Computed values

1. SiGe₅N₈ (Pm, no. 6), N-site O (site 5 of 8), doped with 12.5% oxygen: rSCAN calculated largest eigenvalue gap in the neighborhood of the Fermi level 1.654 eV, calculated energy gap between occupied and unoccupied states 0.000 eV
2. Sb₂Te₃, Te-site As (6-fold site) in a sheet, biaxial strain ε∥ = -2%, As doping level 16.7%: DFT (PBE) calculated largest eigenvalue gap in the neighborhood of the Fermi level 0.590 eV, calculated energy gap between occupied and unoccupied states 0.000 eV
3. SnSi₄C₅ (R3m, no. 160): optB88-vdW calculated largest eigenvalue gap in the neighborhood of the Fermi level 1.118 eV, calculated energy gap between occupied and unoccupied states 1.118 eV
4. Y₂O₃ (R3̄c, no. 167), neutral interstitial Li atom, supercell size: 30 atoms: r2SCAN meta-GGA calculated largest eigenvalue gap in the neighborhood of the Fermi level 3.977 eV, calculated energy gap between occupied and unoccupied states 0.816 eV; vs experiment: undoped Y2O3 (Ia-3): band gap = 5.6 eV (approximate)
5. Li₅AgCl₆ (C2/m, no. 12), neutral interstitial Ag, supercell size: 24 atoms: DFT-LDA calculated largest eigenvalue gap in the neighborhood of the Fermi level 2.730 eV, calculated energy gap between occupied and unoccupied states 0.000 eV
6. willemite-II Si3N4 (I-43d), Al substituting for Si, 1 in 12: PBE+D3(BJ) calculated largest eigenvalue gap in the neighborhood of the Fermi level 3.897 eV, calculated energy gap between occupied and unoccupied states 0.000 eV; vs experiment: undoped Si3N4 (amorphous): band gap = 5.0 eV (stoichiometric)
7. In₂AlAs₃ (I4̄m2, no. 119), neutral As vacancy (next to 2 Al and 2 In), supercell size: 30 atoms: DFT (PBE) calculated largest eigenvalue gap in the neighborhood of the Fermi level 0.643 eV, calculated energy gap between occupied and unoccupied states 0.000 eV
8. YSc₄N₅ (C2/m, no. 12), N-site O (next to 6 Sc), substitution level 1/15: RPBE calculated largest eigenvalue gap in the neighborhood of the Fermi level 0.227 eV, calculated energy gap between occupied and unoccupied states 0.000 eV
9. WMo3S8 (Pmm2), Sb substituting for Mo (site 3 of 3), 1 in 6: DFT-LDA calculated largest eigenvalue gap in the neighborhood of the Fermi level 0.387 eV, calculated energy gap between occupied and unoccupied states 0.000 eV
10. HfZrSe4 (P-3m1), under +1.5% of biaxial strain in the (0001) plane: HSE06 hybrid DFT calculated largest eigenvalue gap in the neighborhood of the Fermi level 0.933 eV, calculated energy gap between occupied and unoccupied states 0.933 eV
11. Sc₂BiO₄Cl (P4/mmm, no. 123), O-site P, doped with 25% phosphorus: HSE06 hybrid DFT (remark: doubtful: the moment doesn't fit the electron count, so bands are partly filled on this k-mesh) calculated largest eigenvalue gap in the neighborhood of the Fermi level 1.384 eV, calculated energy gap between occupied and unoccupied states 0.000 eV, total spin moment per cell 0.556 μ_B, maximum spin magnetic moment on a single atom 0.181 μ_B
12. Mg₂Cd₂ZnHgTe₆ (C2, no. 5), Cd-site Bi (site 1 of 2), substitution level 1/6: r2SCAN meta-GGA calculated largest eigenvalue gap in the neighborhood of the Fermi level 1.085 eV, calculated energy gap between occupied and unoccupied states 0.000 eV